Computed values

crystal; space group; case; measured; theory; calculated direct gap Eg,dir [eV]
cubic perovskite BaTiO3; -; -; band gap 3.41 eV (thermal gap from high-temperature equilibrium conductivity (above 600 C), conductivity minimum vs PO2); RPBE; 1.887
Ge6SeTe5; Cm; (001) biaxial strain, ε∥ = +2%, ε⊥ = 0; -; HSE06@PBE; 1.084